DFT results

1. Sn4S2TeSe (No. 6): HSE06@PBE calculated E_g 0.80 eV
2. HfZr2C3 (hafnium zirconium carbide) (No. 164): DFT (LDA) calculated E_g 0.00 eV
3. cubic PTO, relaxed from Pmmm: DFT-PBE relative total energy (P4mm phase taken as zero) 41.07 meV/atom
4. B2 TmZn: DFT (LDA) total magnetic moment per atom 0.59 Bohr magnetons per atom
5. intermetallic Be2MnCo (No. 225): DFT-PBE DOS within ~0.2 eV of E_F 0.397 states/eV per atom, mean magnitude of the group velocity on the Fermi surface 4.624 10⁵ m/s, spin polarisation near the Fermi level -26.80 %, max. atomic spin moment m_s 2.630 μB
6. SnSi4Ge5 (No. 44), +2% (001) biaxial strain: DFT (r2SCAN) strain-induced change in total energy 7.670 meV/atom, average in-plane stress (tensile positive) 2.749 GPa
7. orthorhombic tridymite (silicon dioxide) (No. 20), -1% (001) biaxial strain: DFT-PBE strain-induced change in total energy 0.678 meV/atom, average in-plane stress (tensile positive) -0.662 GPa
8. PbSi4C3Ge2 (R3m): r2SCAN+rVV10 (remark: doubtful: it includes the strain energy of another functional's geometry) enthalpy of formation 0.12 eV per atom
9. InGa2As3 (I-4m2), +0.8% biaxial strain in the (001) plane: DFT-PBEsol ε_zz (z normal to the (001) plane) -0.774 %
10. CuO (copper(II) oxide) (No. 131), +2.4% (001) biaxial strain: DFT-PBEsol DOS within ~0.2 eV of E_F 0.534 states/eV per atom, mean magnitude of the group velocity on the Fermi surface 3.133 10⁵ m/s, strain-induced change in total energy 6.992 meV/atom, average in-plane stress (tensile positive) 4.558 GPa
11. intermetallic Ni3Fe (No. 166), P = 9 GPa: DFT (r2SCAN) total magnetic moment per atom 1.19 Bohr magnetons per atom [observed: Fe0.25Ni0.75 (Pm-3m) at ambient pressure: saturation moment per atom 1.22 μB (single crystal, 300 K, atomically ordered, volume magnetization)]
12. GaSb (gallium antimonide) (No. 221), in the InSb lattice: PW91 DOS within ~0.2 eV of E_F 0.599 states/eV per atom